Q: What does r2SCAN-D4//ωB97X-D3(BJ) give for gaseous Ir(hfac)(cod) (name: (1,5-cyclooctadiene)(hexafluoroacetylacetonato)iridium) (remark: not checked against measurements)?
A: The VIE is 7.47 eV, the adiabatic IE is 7.37 eV, the vertical electron affinity EA_v is 1.34 eV, the electron affinity (adiabatic) is 1.87 eV and the vertical detachment energy (VDE) of the anion is 2.05 eV.